La2PdZn5 (space group Cmcm); r2SCAN; elastic tensor component C44: 18.7 GPa; elastic tensor component C55: 33.5 GPa; elastic tensor component C66: 8.1 GPa
K6BaI8 (space group Fm-3m); r²SCAN+rVV10 shifted to the HSE06 gap; n_∞: 1.74; electronic part of the relative permittivity (ε_el): 3.02; refractive index at 589 nm: 1.78; Abbe number: 26; energy at which direct absorption first reaches 1 per micrometre: 5.12 eV; calculated onset energy in excess of the band gap E_g: 0.01 eV
Na2Ce2US6 (space group C2/m); r²SCAN+rVV10; ΔH_f: -1.96 eV atom⁻¹
SrGa2Ge2O8 (space group P2_1/c); HSE06; calculated bandgap: 5.15 eV
zinc hexafluoroantimonate (space group P-1); r²SCAN+rVV10; hydrostatic pressure coefficient of the energy gap: 18.2 meV/GPa; calculated bandgap volume deformation potential α_V: -0.51 eV; calculated direct band gap deformation potential ∂E_g,dir/∂ln V: -0.63 eV; bulk modulus under hydrostatic loading: 28.2 GPa
La4NiAl12 (space group Im-3m); r2SCAN; mean atomic volume: 20.6 Å³/atom
BaMn2FeSi2O9 (space group C2); r²SCAN+U; Curie-Weiss temperature θ_CW: -130 K
Co3Ga2Al (space group P4/mmm); r2SCAN; Al NQCC (absolute value): 2.06 MHz; highest NQR transition frequency for Al: 0.618 MHz